According to r2SCAN+rVV10, the (Se_W + W_Se) defect complex in 2H-tungsten diselenide [P63/mmc, No. 194] (charge: 0) has a formation energy of a close antisite pair of 8.52 eV.
At the r²SCAN level, the (Ir_Sb + Sb_Ir) defect complex in tolovkite (IrSSb) [P213, No. 198] (charge: 0) shows a formation energy of a close antisite pair of 5.42 eV.
According to r²SCAN, the interchange of one Ni atom and one V atom in Cr3Si-type NiV3 (charge: 0) has a formation energy of a close antisite pair of 0.63 eV.
At the r2SCAN+rVV10 level, the (F_Sn + Sn_F) defect complex in tin(IV) fluoride [I4/mmm, No. 139] (charge: 0) (remark: ends as another defect, in which an exchanged atom lies far from the site that it was given) shows a formation energy of a close antisite pair of 6.11 eV.